When the (001) surface of Ta6RhPt5 (space group Immm) (11.8 Å film) is calculated with PBEsol, the density of states within about 0.2 eV of the Fermi level is 0.838 states/eV per atom.

We ran LDA on Ba₂Mg₂ScBi₄ (space group C2/m, #12) and found that its density of states within about 0.2 eV of the Fermi level is 0.250 states/eV per atom.